DFT results

splitting of surface-bound PO into adsorbed oxygen and phosphorus atoms on Ru(10-15) by optB88-vdW//rev-vdW-DF2 (remark: the same calculation in rev-vdW-DF2 missed its lab check) => activation barrier from the adsorbed reactant 0.48 eV
SiN(CH<sub>3</sub>)<sub>2</sub>(a) → N(CH<sub>3</sub>)<sub>2</sub>(a) + Si(a) on the Mo(111) facet by optB88-vdW//rev-vdW-DF2 (remark: the same calculation in rev-vdW-DF2 missed its lab check) => activation barrier from the adsorbed reactant 0.35 eV